Simulation summary

At the HSE06 ΔSCF on r2SCAN+rVV10 geometries level, a C atom (in a molecule with no bond to the surface; bonded to N and 2 C; C-N 1.37 Å, C-C 1.40 to 1.41 Å) of intact adsorbed benzotriazole on α-cristobalite SiO2(101) with 4.9 single silanols per nm² (coverage 0.61 per nm²) (remark: its lab check passed, but had no case like this) shows a core-level C 1s binding energy (from the vacuum level of the adsorbate-free surface, calibrated to one measured line) of 291.42 eV.